Computed values

Q: What does rev-vdW-DF2 give for Co(CH3CH(CH3)NCHCNCH(CH3)CH3) adsorbed on Co/Si-terminated CoSi2(110)?
A: The d_min(Co–Si), adsorbate Co to surface Si is 2.29 Å, the shortest bond from adsorbate Co to surface Co is 2.56 Å, the d_min(N–Si), adsorbate N to surface Si is 1.79 Å, the d_min(C–Si), adsorbate C to surface Si is 1.98 Å, the d_min(N–Co), adsorbate N to surface Co is 1.95 Å and the maximum C-C bond length within the adsorbate is 1.53 Å.